We ran r²SCAN+rVV10 on Tl3Sc2InSe6 (C2/m) and found that its electron occupation of the 6s subshell per thallium atom is 1.9, its VBM-referenced center of mass of the occupied Tl 6s partial DOS is -5.29 eV, its electron occupation of the 6p subshell per thallium atom is 1.0, its electron occupation of the 3d subshell per scandium atom is 1.6, its electron occupation of the 5s subshell per indium atom is 1.0 and its VBM-referenced center of mass of the occupied In 5s partial DOS is -6.74 eV.